DFT results

Compound	Space group	System	Theory	Remark	γ_surf [J m⁻²]
Rb3OI (110)	No. 221	-	DFT (r2SCAN)	-	0.2
molybdenum trifluoride (310)	No. 221	-	r2SCAN+U	-	0.8
Sr2FeRuO6	P1	(1-11) surface	DFT (r2SCAN)	may be polar	1.4
LaCoC (113)	No. 131	without spin polarization	DFT (PBEsol)	-	1.4